{"compound": "K1 Li2 Sb1", "space_group": "Fm-3m, #225", "method": "GW (G0W0 from PBE)", "calculated band-gap energy [eV]": 2.3}
{"compound": "ordered Si0.5Ge0.5", "space_group": "P-6m2, #187", "system": "(0001)-plane biaxial strain: +3.6%", "method": "PBEsol", "calculated band-gap energy [eV]": 0.0, "lab value": "Si0.5Ge0.5 (alloy, amorphous): optical gap 1.43 eV (film, hydrogenated a-Si,Ge:H, about 50 at.% Ge, magnetron sputtered, Tauc plot)"}
{"compound": "rhombohedral sodium azide", "system": "at 3 GPa", "method": "HSE06@PBE", "calculated band-gap energy [eV]": 5.1}
{"compound": "Be1 Cd3 Te4", "space_group": "P-43m, #215", "method": "PBEsol", "calculated band-gap energy [eV]": 1.2}